DFT results

Task: estimate the r2SCAN result for VCo3Ga2 (space group P4/mmm, No. 123).
Answer: lattice parameter along the a axis 2.711 Å, cell length c 9.385 Å, density 8.842 g/cm³ and mean nearest-neighbour distance 2.465 Å

Task: estimate the r2SCAN result for SrCaS2 (space group P4/mmm, No. 123).
Answer: lattice parameter along the a axis 4.165 Å, cell length c 5.888 Å, density 3.118 g/cm³, mean nearest-neighbour distance 2.944 Å, minimum distance from Sr to its nearest neighbors 2.944 Å and longest center-to-vertex distance in the Sr coordination polyhedron 2.945 Å

Task: estimate the r2SCAN result for Sn6STe5 (space group P-3m1, No. 164) (at p = 1 GPa).
Answer: lattice parameter along the a axis 4.410 Å, cell length c 21.56 Å, density 6.321 g/cm³, mean nearest-neighbour distance 3.100 Å, minimum distance from Te to its nearest neighbors 3.150 Å and longest center-to-vertex distance in the Te coordination polyhedron 3.155 Å

Q: What does r2SCAN give for GaAuBi2 (space group R3m, No. 160) (at p = 6 GPa)?
A: The lattice parameter along the a axis is 4.097 Å, the cell length c is 23.57 Å, the density is 9.957 g/cm³, the mean nearest-neighbour distance is 2.654 Å, the minimum distance from Au to its nearest neighbors is 2.688 Å and the longest center-to-vertex distance in the Au coordination polyhedron is 2.724 Å.

Task: estimate the r2SCAN result for CoPdNi2 (space group R3m).
Answer: lattice parameter along the a axis 2.578 Å, cell length c 24.72 Å, density 9.900 g/cm³, mean nearest-neighbour distance 2.470 Å, minimum distance from Co to its nearest neighbors 2.434 Å and longest center-to-vertex distance in the Co coordination polyhedron 2.578 Å

Task: estimate the PBEsol result for La2Rh2Au (space group P2/m).
Answer: lattice parameter along the a axis 3.930 Å, b-axis length 3.870 Å, cell length c 7.541 Å, density 10.21 g/cm³, mean nearest-neighbour distance 2.766 Å and Au–neighbour distance averaged over the 2 closest atoms 2.733 Å

Task: estimate the r²SCAN+rVV10 result for PbAs2Te4 (space group R-3m).
Answer: lattice parameter along the a axis 4.183 Å, cell length c 41.18 Å, density 6.926 g/cm³ and mean nearest-neighbour distance 2.940 Å

Task: estimate the r2SCAN result for InGa2B2P5 (space group R3m, No. 160) (at p = 1.5 GPa).
Answer: lattice parameter along the a axis 3.637 Å, cell length c 45.72 Å, density 4.097 g/cm³, mean nearest-neighbour distance 2.142 Å and first-shell ⟨d⟩ at the P site 2.215 Å

Q: What does r2SCAN give for CoSi2 (space group I4/mcm, No. 140) (at p = 6 GPa)?
A: The lattice parameter along the a axis is 5.385 Å, the cell length c is 4.754 Å, the density is 5.547 g/cm³, the mean nearest-neighbour distance is 2.350 Å, the minimum distance from Si to its nearest neighbors is 2.350 Å and the longest center-to-vertex distance in the Si coordination polyhedron is 2.413 Å.
In experiments on CoSi2 (fluorite, Fm-3m) at ambient pressure, the density is 4.94 g/cm³ (pycnometry).

Task: estimate the PBEsol result for BaMgGaSn2 (space group I-4m2, No. 119).
Answer: lattice parameter along the a axis 4.676 Å, cell length c 12.68 Å, density 5.615 g/cm³ and mean nearest-neighbour distance 3.025 Å

Task: estimate the r2SCAN result for Sc2AgZn (space group P4/mmm, No. 123).
Answer: lattice parameter along the a axis 3.379 Å, cell length c 6.717 Å, density 5.699 g/cm³ and mean nearest-neighbour distance 2.906 Å

Task: estimate the r²SCAN+rVV10 result for alpha-SnO.
Answer: lattice parameter along the a axis 3.793 Å, cell length c 4.764 Å, density 6.527 g/cm³, mean nearest-neighbour distance 2.216 Å and Sn–neighbour distance averaged over the 4 closest atoms 2.216 Å
Experiment gives SnO (P4/nmm) a = 3.802, c = 4.836 Å (tetragonal) and a density of 6.45 g/cm³ (given as specific gravity).

Q: What does PBEsol give for Nb3Ru (space group C2/m)?
A: The lattice parameter along the a axis is 6.398 Å, the b-axis length is 6.394 Å, the cell length c is 3.193 Å, the density is 9.656 g/cm³, the mean nearest-neighbour distance is 2.766 Å and the Ru–neighbour distance averaged over the 8 closest atoms is 2.768 Å.

Q: What does r2SCAN give for BaCaBeSb2 (space group Cmc21, No. 36) (-1.6% equibiaxial strain in (100))?
A: The lattice parameter along the a axis is 4.607 Å, the b-axis length is 17.69 Å, the cell length c is 7.241 Å, the density is 4.839 g/cm³, the mean nearest-neighbour distance is 2.896 Å and the minimum distance from Sb to its nearest neighbors is 2.652 Å.

Q: What does r2SCAN give for InAl2BN4 (space group P-42m, No. 111) (+2.4% axial strain in the [001] direction)?
A: The lattice parameter along the a axis is 4.349 Å, the cell length c is 4.376 Å, the density is 4.727 g/cm³, the mean nearest-neighbour distance is 1.784 Å, the minimum distance from N to its nearest neighbors is 1.670 Å and the longest center-to-vertex distance in the N coordination polyhedron is 1.670 Å.

Q: What does r2SCAN give for B3 MgSe (+1.2% equibiaxial strain in (111))?
A: The lattice parameter along the a axis is 5.977 Å, the density is 3.214 g/cm³, the mean nearest-neighbour distance is 2.578 Å, the minimum distance from Se to its nearest neighbors is 2.578 Å, the longest center-to-vertex distance in the Se coordination polyhedron is 2.591 Å and the strain component in the direction normal to (111) is -0.911 %.
In experiments on unstrained MgSe (phase not stated), the density is 4.21 g/cm³.